{"formula": "ZnO (P63mc) with Mo on 6.25% of the Zn sites (2.6×10²¹ cm⁻³)", "case": "periodic array of neutral dopants, at the undoped r2SCAN lattice, site symmetry m, no spin-orbit coupling", "xc": "r²SCAN", "remark": "not checked against measurements; another form is close in energy, and other methods may prefer it", "mean energy of the third-lowest majority-spin Mo d level in the conduction band (above the valence band edge) [eV]": 3.77, "bottom of the third-lowest majority-spin Mo d level in the conduction band (above the valence band edge) [eV]": 3.30, "top of the third-lowest majority-spin Mo d level in the conduction band (above the valence band edge) [eV]": 5.10, "filling of the third-lowest majority-spin Mo d level in the conduction band [%]": 0.0, "share on Mo of the third-lowest majority-spin Mo d level in the conduction band [%]": 53}